Calculated properties

With DFT (r2SCAN), we obtain for an N vacancy with added H near the interface of Al2O3 on GaN(0001) (6.2 Å into the GaN from interface 2, the N face, (000-1), of GaN against Al2O3) (remark: one site in one model; the passivant doesn't stay bonded at the defect; not checked against measurements) a passivation energy ΔE_pass w.r.t. molecular H2 at E_F − E_VBM = E_g/2 in GaN (< 0 if exothermic) of 0.33 eV. Calculations on oxygen vacancy with 2 incorporated hydrogen atoms near the interface of amorphous La2O3 on amorphous HfO2 (within non-crystalline HfO2, 0.5 Å from interface no. 1) with HISS (remark: one site in one model; a lower structure may be missing; the passivant doesn't stay bonded at the defect; includes a wider rearrangement of the stack; its depth differs with its charge; not checked against measurements) yield an energy change on passivation, atoms exchanged with H2 molecules, Fermi level at midgap of amorphous La2O3 (negative if exothermic) of -1.37 eV. With hybrid DFT (HSE06), we obtain for oxygen vacancy with 2 incorporated hydrogen atoms near the interface of amorphous Al2O3 on amorphous SiO2 (within non-crystalline SiO2, 0.5 Å from interface no. 1) (remark: one site in one model; includes a wider rearrangement of the stack; not checked against measurements) an energy change on passivation, atoms exchanged with H2 molecules, Fermi level at midgap of amorphous Al2O3 (negative if exothermic) of -0.56 eV. With hybrid DFT (HSE06), we obtain for C_Si + H near the SiO2/4H-SiC interface on the (11-20) face (2.3 Å from interface 1, 4H-SiC side) (remark: one site in one model; not checked against measurements) a reaction energy of defect passivation against molecular H2, with the Fermi level half the band gap above the 4H-SiC valence band edge (positive if endothermic, negative if exothermic) of 0.38 eV. Calculations on C_O with added H near the a-SiO2/a-InGaZnO4 interface (within non-crystalline InGaZnO4, 6.7 Å from interface no. 2) with HISS (remark: one site in one model; includes a wider rearrangement of the stack; an unsure charge correction; its depth differs with its charge; the passivant doesn't stay bonded at the defect; a nearby site is lower; a lower state of another sort isn't counted; not checked against measurements) yield an energy change on passivation, atoms exchanged with H2 molecules, Fermi level at midgap of amorphous InGaZnO4 (negative if exothermic) of -1.72 eV. With DFT (r2SCAN), we obtain for Au_Si + H near the SiO2/Si(001) interface (at a depth of 3.6 Å in the Si from interface 1) (remark: one site in one model; not checked against measurements) a passivation energy relative to H2 molecules (negative if exothermic) with the Fermi level at Si midgap of -0.07 eV. With DFT (r2SCAN), we obtain for an N vacancy with added H near the interface of Si3N4 on the polar faces of GaN (1.2 Å into amorphous Si3N4 from interface 1 (Ga face, (0001), of GaN)) (remark: one site in one model; the passivant doesn't stay bonded at the defect; not checked against measurements) a passivation energy ΔE_pass w.r.t. molecular H2 at E_F − E_VBM = E_g/2 in GaN (< 0 if exothermic) of -0.37 eV. With HISS, we obtain for defect complex of an oxygen vacancy and an added hydrogen atom near the a-HfO2/a-InGaZnO4 heterointerface (within non-crystalline HfO2, 1.1 Å from interface no. 1) (remark: one site in one model; the defect moves or rebonds away from this site; a lower state of another sort isn't counted; a lower structure may be missing; the passivant doesn't stay bonded at the defect; includes a wider rearrangement of the stack; not checked against measurements) an energy change on passivation, atoms exchanged with H2 molecules, Fermi level at midgap of amorphous InGaZnO4 (negative if exothermic) of -2.33 eV. With HISS, we obtain for N_O with added H near the a-Al2O3/a-InGaZn4O7 interface (within non-crystalline InGaZn4O7, 2.2 Å from interface no. 1) (remark: one site in one model; includes a wider rearrangement of the stack; the passivant doesn't stay bonded at the defect; its depth differs with its charge; not checked against measurements) an energy change on passivation, atoms exchanged with H2 molecules, Fermi level at midgap of amorphous InGaZn4O7 (negative if exothermic) of -1.52 eV. Calculations on O-site C complexed with added H near the boundary between amorphous Al2O3 and the (001) face of bixbyite In2O3 (located in bixbyite-type In2O3 at a distance of 2.5 Å from interface 1) with HISS (remark: one site in one model; the defect moves or rebonds away from this site; an unsure charge correction; the passivant doesn't stay bonded at the defect; includes a wider rearrangement of the stack; its depth differs with its charge; not checked against measurements) yield a passivation reaction energy with respect to H2 molecules, with the Fermi level at midgap of bixbyite In2O3 (negative = exothermic) of -2.60 eV. Calculations on a Si vacancy–H complex near the Si3N4/Si(001) interface (at a depth of 1.2 Å in the Si from interface 1) with DFT (r2SCAN) (remark: one site in one model; includes a wider rearrangement of the stack; the carrier is trapped on other atoms nearby; not checked against measurements) yield a passivation energy relative to H2 molecules (negative if exothermic) with the Fermi level at Si midgap of -1.68 eV. Calculations on C_O with added H near the a-HfO2/a-InGaZn4O7 interface (within non-crystalline HfO2, 0.2 Å from interface no. 1) with DFT (r2SCAN) (remark: one site in one model; includes a wider rearrangement of the stack; an unsure charge correction; its depth differs with its charge; the passivant doesn't stay bonded at the defect; not checked against measurements) yield an energy change on passivation, atoms exchanged with H2 molecules, Fermi level at midgap of amorphous InGaZn4O7 (negative if exothermic) of -0.86 eV. Calculations on an H-decorated N dangling bond with two Si neighbours near the interface of Si3N4 on the polar surfaces of Al0.25Ga0.75N (2.8 Å deep in a-Si3N4 beyond interface no. 1 (metal-polar Al0.25Ga0.75N(0001))) with HISS (remark: one site in one model; a lower structure may be missing; not checked against measurements) yield a passivation energy ΔE_pass w.r.t. molecular H2 at E_F − E_VBM = E_g/2 in Al0.25Ga0.75N (< 0 if exothermic) of -2.31 eV. Calculations on N on Si's site with added H near the interface of pseudomorphic Si0.75Ge0.25 on Si(001) (at a depth of 0.3 Å in the Si from interface 1) with DFT (r2SCAN) (remark: one site in one model; not checked against measurements) yield a passivation energy ΔE_pass w.r.t. molecular H2 at E_F − E_VBM = E_g/2 in Si0.75Ge0.25 (< 0 if exothermic) of -0.62 eV. With HISS, we obtain for C on Si's site with added H near the interface of SiO2 on Si0.75Ge0.25(001) strained to Si (z = 3.5 Å into Si0.75Ge0.25, with z = 0 at interface 1) (remark: one site in one model; not checked against measurements) a passivation energy ΔE_pass w.r.t. molecular H2 at E_F − E_VBM = E_g/2 in Si0.75Ge0.25 (< 0 if exothermic) of 0.16 eV. Calculations on a near-interface V_As–H defect at Al2O3 on the cation-terminated In0.5Ga0.5As(001) surface (distance into In0.5Ga0.5As from interface 1: 4.9 Å (upper cation-terminated (001) face of In0.5Ga0.5As, Al2O3 overlayer)) with HISS (remark: one site in one model; includes a wider rearrangement of the stack; not checked against measurements) yield a passivation energy ΔE_pass w.r.t. molecular H2 at E_F − E_VBM = E_g/2 in In0.5Ga0.5As (< 0 if exothermic) of -0.21 eV.